Simulation summary

When Al migration by the vacancy mechanism in Mo3Si (Pm-3n) (on Mo's site, paired with a vacancy of Mo) is calculated with optB86b-vdW on r²SCAN geometries (remark: not checked against measurements; an upper bound; activation energies built on it missed their lab check), the barrier to long-range 3D migration is 2.33 eV and the maximum saddle-point energy of the dopant-moving jumps, with the lowest dopant–vacancy pair as zero is 1.39 eV.
When Zn migration by the vacancy mechanism in TiB2 (P6/mmm) (on Ti's site, paired with a vacancy of Ti) is calculated with RPBE on r²SCAN geometries (remark: not checked against measurements; an upper bound; activation energies built on it missed their lab check), the migration barrier within the (001) plane is 4.87 eV, the upper bound on the migration barrier for three-dimensional diffusion is 8.31 eV and the maximum saddle-point energy of the dopant-moving jumps, with the lowest dopant–vacancy pair as zero is 0.55 eV.
We ran PBEsol on r²SCAN geometries on Mn migration by the interstitial mechanism in MoC (P-6m2) (remark: not checked against measurements) and found that its migration barrier within the (001) plane is 1.33 eV, its upper bound on the migration barrier for three-dimensional diffusion is 3.37 eV and its transition-state solution energy of Mn, highest saddle, vs. elemental bulk Mn is 7.13 eV.
We ran RPBE on r²SCAN geometries on vacancy-mediated palladium diffusion in Mo3Al (Pm-3n) (substitutional on the Mo site, paired with V_Mo) (remark: not checked against measurements; an upper bound; activation energies built on it missed their lab check) and found that its migration barrier E_m (∥ [010]) is 3.22 eV, its upper bound on the migration barrier for three-dimensional diffusion is 3.62 eV and its maximum saddle-point energy of the dopant-moving jumps, with the lowest dopant–vacancy pair as zero is 2.33 eV.